| formula | system | method | remark | C44 [GPa] | C55 [GPa] | C66 [GPa] |
|---|---|---|---|---|---|---|
| polar orthorhombic (Pca21) Hf0.5Zr0.5O2 with Y on 18.8% of the cation sites and compensating vacancies on 4.69% of the O sites | stress-free, one quasi-random Hf13Zr13Y6O61 cell, single domain, axis 1 the long one and 3 along the polarization as counted from fluorite | r2SCAN+rVV10 | not checked against measurements; the polar phase is strongly distorted; a more distorted form of the stress-free polar phase is lower | 72 | 64 | 88 |
| polar Pca2₁ Hf₀.₅Zr₀.₅O₂ containing La on 6.25% of cation sites together with compensating O-site vacancies on 1.56% of O sites | Hf₁₅Zr₁₅La₂O₆₃ SQS (one configuration), (001) film, in-plane strain -3% biaxial, single domain, long axis labelled 1, polarization axis labelled 3 with its sense taken from the fluorite parent | r²SCAN | not checked against measurements | 89 | 92 | 134 |
| polar orthorhombic (Pca21) Hf0.5Zr0.5O2 with Ge on 6.25% of the cation sites | (001) film at +1% biaxial strain, one quasi-random Hf15Zr15Ge2O64 cell, single domain, axis 1 the long one and 3 along the polarization as counted from fluorite | GGA-PBEsol | not checked against measurements | 78 | 50 | 92 |
| Pca2₁ Hf₀.₅Zr₀.₅O₂ with La on 6.25% and Ta on 6.25% of the cation sites | fully relaxed (zero stress), one Hf₁₄Zr₁₄La₂Ta₂O₆₄ SQS realization, single ferroelectric domain, Voigt axes 1 ∥ long lattice vector and 3 ∥ P counted from fluorite | r2SCAN+rVV10 | not checked against measurements | 87 | 85 | 123 |
| polar orthorhombic ZrO₂ with Te substituting for 3.12% of the cations | fully relaxed (zero stress), one Zr₃₁TeO₆₄ SQS realization, single ferroelectric domain, Voigt axes 1 ∥ long lattice vector and 3 ∥ P counted from fluorite | GGA-PBEsol | not checked against measurements | 82 | 85 | 117 |
| polar Pca2₁ Hf₀.₅Zr₀.₅O₂ containing Al on 6.25% of cation sites together with compensating O-site vacancies on 1.56% of O sites | Hf₁₅Zr₁₅Al₂O₆₃ SQS (one configuration), (001) film, in-plane strain -1% biaxial, single domain, long axis labelled 1, polarization axis labelled 3 with its sense taken from the fluorite parent | r²SCAN | not checked against measurements | 70 | 61 | 106 |
| polar orthorhombic (Pca21) HfO2 with Tm on 12.5% of the cation sites and compensating vacancies on 3.12% of the O sites | stress-free, one quasi-random Hf28Tm4O62 cell, single domain, axis 1 the long one and 3 along the polarization as counted from fluorite | GGA-PBEsol | not checked against measurements | 74 | 56 | 101 |
| polar orthorhombic (Pca21) HfO2 with La on 6.25% of the cation sites and Mo on 3.12% of the cation sites | stress-free, one quasi-random Hf29La2MoO64 cell, single domain, axis 1 the long one and 3 along the polarization as counted from fluorite | HSE | not checked against measurements | 86 | 63 | 105 |
| polar Pca2₁ HfO₂ containing Y on 6.25% of cation sites together with compensating O-site vacancies on 1.56% of O sites | Hf₃₀Y₂O₆₃ SQS (one configuration), (111) film, in-plane strain -1% biaxial, single domain, long axis labelled 1, polarization axis labelled 3 with its sense taken from the fluorite parent | GGA-PBEsol | not checked against measurements | 86 | 85 | 123 |
| polar Pca2₁ Hf₀.₇₅Zr₀.₂₅O₂ containing La on 12.5% of cation sites together with compensating O-site vacancies on 3.12% of O sites | fully relaxed (zero stress), one Hf₂₁Zr₇La₄O₆₂ SQS realization, single ferroelectric domain, Voigt axes 1 ∥ long lattice vector and 3 ∥ P counted from fluorite | GGA-PBEsol | not checked against measurements | 70 | 61 | 79 |
| Pca2₁ ZrO₂ with Sr on 6.25% and Mo on 6.25% of the cation sites | fully relaxed (zero stress), one Zr₂₈Sr₂Mo₂O₆₄ SQS realization, single ferroelectric domain, Voigt axes 1 ∥ long lattice vector and 3 ∥ P counted from fluorite | r²SCAN | not checked against measurements; the polar phase is strongly distorted | 52 | 42 | 78 |
| polar orthorhombic HfO₂ with Si substituting for 6.25% of the cations | Hf₃₀Si₂O₆₄ SQS (one configuration), (111) film, in-plane strain -2% biaxial, single domain, long axis labelled 1, polarization axis labelled 3 with its sense taken from the fluorite parent | r2SCAN+rVV10 | not checked against measurements | 91 | 53 | 117 |
| polar orthorhombic (Pca21) HfO2 with Si on 3.12% of the cation sites and uncompensated vacancies on 3.12% of the O sites | stress-free, one quasi-random Hf31SiO62 cell, single domain, axis 1 the long one and 3 along the polarization as counted from fluorite | DFT-LDA | not checked against measurements | 94 | 94 | 134 |
| polar orthorhombic HfO₂ (space group Pca2₁) | (111) film with εxx = εyy = +3% in the film plane, monodomain, index 1 for the long axis, index 3 for the polarization direction relative to fluorite | r2SCAN+rVV10 | not checked against measurements | 86 | 56 | 108 |
| polar orthorhombic (Pca21) ZrO2 with Gd on 6.25% of the cation sites and compensating vacancies on 1.56% of the O sites | stress-free, one quasi-random Zr30Gd2O63 cell, single domain, axis 1 the long one and 3 along the polarization as counted from fluorite | HSE | not checked against measurements | 77 | 70 | 106 |
| polar orthorhombic ZrO₂ (space group Pca2₁) | (111) film with εxx = εyy = -1% in the film plane, monodomain, index 1 for the long axis, index 3 for the polarization direction relative to fluorite | GGA-PBEsol | not checked against measurements | 84 | 91 | 127 |